Crystal, Case, Theory, Remark, Result
amorphous In-Ga-Zn oxide (In:Ga:Zn = 1:4:1), "In atom (bonded to 6 O; 3.61 Å from the defect) at an O vacancy (charge +2; the missing O was bonded to 3 Ga; nearest metals Ga at 1.6 Å, Ga at 2.3 Å, Ga at 3.0 Å, Ga at 3.2 Å and Ga at 3.3 Å)", HSE06 on r2SCAN geometries, "such values missed their lab check, which had only other elements; a learned potential made the glass; includes a lasting rearrangement of the glass; the sign means little, as η is near 1", quadrupole coupling constant C_Q of ¹¹⁵In -121 MHz
a-In–Ga–Zn–O with cation ratio In:Ga:Zn = 2:3:1, "In atom (bonded to 6 O; 3.83 Å from the defect) at interstitial H (charge -1; as H on metal; nearest metals Ga at 1.7 Å, Zn at 1.8 Å, Ga at 2.7 Å, Ga at 3.1 Å and In at 3.2 Å)", LAK on r2SCAN geometries, "such values missed their lab check, which had only other elements; a learned potential made the glass; usually not the lowest form at this charge", quadrupole coupling constant C_Q of ¹¹⁵In 225 MHz
amorphous InGaZnO4 (cooled at 270 K/ps), "In atom (bonded to 6 O; 3.20 Å from the defect) at an O vacancy with one H 4.0 Å away (charge +1; as H on metal; the missing O was bonded to 1 In and 2 Zn; the metals nearest to the vacant site are Zn at 1.8 Å, In at 2.2 Å, Zn at 2.3 Å, In at 2.8 Å and Ga at 3.1 Å)", HSE06 on r2SCAN geometries, "such values missed their lab check, which had only other elements; a learned potential made the glass; includes a lasting rearrangement of the glass", quadrupole coupling constant C_Q of ¹¹⁵In -116 MHz
amorphous In-Zn-O with In:Zn = 1:2, "In atom (bonded to 6 O; 2.98 Å from the defect) at interstitial H (charge -1; as H on metal; nearest metals Zn at 1.8 Å, In at 2.0 Å, Zn at 2.8 Å, Zn at 3.0 Å and In at 3.0 Å)", r2SCAN, "such values missed their lab check, which had only other elements; a learned potential made the glass; usually not the lowest form at this charge", quadrupole coupling constant C_Q of ¹¹⁵In -102 MHz; η_Q 0.74
amorphous In-Zn-O with In:Zn = 2:1, "In atom (with a share of the trapped electrons; neighbours O at 2.11, 2.25, 2.31 and 2.43 Å; nearest metal In at 2.78 Å; 1.88 Å from the defect) at an O vacancy (charge 0; the missing O was bonded to 3 In; nearest metals In at 1.9 Å, In at 2.0 Å, In at 2.5 Å, Zn at 3.0 Å and Zn at 3.1 Å)", r2SCAN, "such values missed their lab check, which had only other elements; a learned potential made the glass", quadrupole coupling constant C_Q of ¹¹⁵In -269 MHz; η_Q 0.61
a-In–Ga–Zn–O with cation ratio In:Ga:Zn = 2:1:2, "In atom (bonded to 5 O; 2.57 Å from the defect) at an O vacancy holding two H (charge +2; as one H on metal and a hydroxyl; the missing O was bonded to 3 In and 1 Zn; nearest metals Zn at 1.9 Å, In at 2.1 Å, In at 2.2 Å, Ga at 3.7 Å and In at 3.8 Å)", LAK on r2SCAN geometries, "such values missed their lab check, which had only other elements; a learned potential made the glass", quadrupole coupling constant C_Q of ¹¹⁵In -191 MHz
a-In–Ga–Zn–O with cation ratio In:Ga:Zn = 1:3:2, "In atom (bonded to 6 O; to 5 O without the defect; 2.98 Å from the defect) at an O vacancy (charge +2; the missing O was bonded to 2 In and 1 Ga; nearest metals In at 2.2 Å, Ga at 2.8 Å, In at 3.0 Å, Zn at 3.2 Å and Ga at 3.3 Å)", HSE06 on r2SCAN geometries, "such values missed their lab check, which had only other elements; a learned potential made the glass", quadrupole coupling constant C_Q of ¹¹⁵In 348 MHz
a-In–Ga–Zn–O with cation ratio In:Ga:Zn = 3:1:1, "In atom (bonded to 5 O; 3.67 Å from the defect) at an O vacancy holding one H (charge +1; as H on metal; the missing O was bonded to 1 In and 2 Ga; nearest metals Ga at 1.9 Å, Ga at 2.2 Å, In at 2.8 Å, In at 3.4 Å and In at 3.5 Å)", HSE06 on r2SCAN geometries, "such values missed their lab check, which had only other elements; a learned potential made the glass", quadrupole coupling constant C_Q of ¹¹⁵In 71 MHz
amorphous In-Ga-Zn oxide (In:Ga:Zn = 3:2:1), "In atom (bonded to 5 O; 3.27 Å from the defect) at an O vacancy (charge +2; the missing O was bonded to 1 In, 2 Ga and 1 Zn; nearest metals In at 2.3 Å, Zn at 2.4 Å, Ga at 2.6 Å, Ga at 2.7 Å and Ga at 3.1 Å)", HSE06 on r2SCAN geometries, "such values missed their lab check, which had only other elements; a learned potential made the glass", quadrupole coupling constant C_Q of ¹¹⁵In 302 MHz
amorphous In-Zn oxide (In:Zn = 5:1), "In atom (bonded to 6 O; to 5 O without the defect; 2.77 Å from the defect) at interstitial H (charge -1; as a hydroxyl; nearest metals In at 2.5 Å, In at 2.6 Å, In at 2.6 Å, In at 2.8 Å and In at 2.9 Å)", HSE06 on r2SCAN geometries, "such values missed their lab check, which had only other elements; a learned potential made the glass; it may ionize in a larger cell; metals trap two of the electrons, and in HSE06 such forms are almost never as stable as charge +1; the sign means little, as η is near 1", quadrupole coupling constant C_Q of ¹¹⁵In 356 MHz
glassy In₂O₃, "In atom (bonded to 6 O; 3.53 Å from the defect) at an O vacancy (charge +2; the missing O was bonded to 3 In; nearest metals In at 2.2 Å, In at 2.4 Å, In at 2.6 Å, In at 3.0 Å and In at 3.4 Å)", r2SCAN, "such values missed their lab check, which had only other elements; a learned potential made the glass", quadrupole coupling constant C_Q of ¹¹⁵In -176 MHz; η_Q 0.69
a-In–Ga–Zn–O with cation ratio In:Ga:Zn = 10:1:1, "In atom (neighbours O at 2.13, 2.15, 2.16 and 2.17 Å; H at 1.86 Å; nearest metal In at 3.30 Å; 1.86 Å from the defect) at an O vacancy holding one H (charge -1; as H on metal; the missing O was bonded to 4 In; nearest metals In at 2.0 Å, In at 2.4 Å, Zn at 2.6 Å, In at 2.8 Å and In at 2.8 Å)", LAK on r2SCAN geometries, "such values missed their lab check, which had only other elements; a learned potential made the glass; it may ionize in a larger cell; metals trap two of the electrons, and in HSE06 such forms are almost never as stable as charge +1; includes a lasting rearrangement of the glass", quadrupole coupling constant C_Q of ¹¹⁵In 265 MHz; η_Q 0.34
a-In–Ga–Zn–O with cation ratio In:Ga:Zn = 4:1:1, "In atom (bonded to 6 O; 2.58 Å from the defect) at interstitial H (charge +1; as a hydroxyl; nearest metals In at 2.4 Å, In at 2.6 Å, In at 2.7 Å, Ga at 2.8 Å and Ga at 2.8 Å)", HSE06 on r2SCAN geometries, "such values missed their lab check, which had only other elements; a learned potential made the glass; includes a lasting rearrangement of the glass", quadrupole coupling constant C_Q of ¹¹⁵In -52 MHz
a-In–Ga–Zn–O with cation ratio In:Ga:Zn = 1:2:1, "In atom (neighbours O at 2.06, 2.12, 2.18, 2.31 and 2.63 Å; H at 1.76 Å; nearest metal Ga at 3.12 Å; 1.76 Å from the defect) at an O vacancy with two H 2.2 and 4.7 Å away (charge +2; as one H on metal and a hydroxyl; the missing O was bonded to 2 In, 1 Ga and 1 Zn; the metals nearest to the vacant site are Zn at 2.0 Å, Ga at 2.1 Å, In at 2.5 Å, In at 2.9 Å and Ga at 3.2 Å)", HSE06 on r2SCAN geometries, "such values missed their lab check, which had only other elements; a learned potential made the glass", quadrupole coupling constant C_Q of ¹¹⁵In -362 MHz; η_Q 0.49
amorphous In-Ga-O with In:Ga = 3:1, "In atom (bonded to 5 O at 2.04 to 2.26 Å), defect-free, quenched sample 8", LAK on r2SCAN geometries, "such values missed their lab check, which had only other elements; a learned potential made the glass", quadrupole coupling constant C_Q of ¹¹⁵In 192 MHz
a-In–Ga–Zn–O with cation ratio In:Ga:Zn = 5:1:6, "In atom (bonded to 5 O; 2.49 Å from the defect) at an O vacancy holding one H (charge +1; as H on metal; the missing O was bonded to 2 In and 1 Ga; nearest metals Ga at 1.8 Å, In at 2.5 Å, In at 2.5 Å, Zn at 3.2 Å and In at 3.6 Å)", HSE06 on r2SCAN geometries, "such values missed their lab check, which had only other elements; a learned potential made the glass", quadrupole coupling constant C_Q of ¹¹⁵In -291 MHz